- Ag3NbS4 [P-43m]: r2SCAN meta-GGA bulk modulus 25 GPa